Task: estimate the r²SCAN+rVV10 result for a Bi2SiO5 (100)/Cu2ZnSnS4 (100) stack.
Answer: work of separation 1.11 J m-2, minimum atom–atom distance between film and substrate 1.99 angstrom and interface dipole potential 0.132 eV

Q: What does r²SCAN+rVV10 give for a BaO (100)/VFeSb (100) stack, coincidence cell 2?
A: The work of separation is 1.73 J m-2, the minimum atom–atom distance between film and substrate is 1.81 angstrom and the interface dipole potential is -1.98 eV.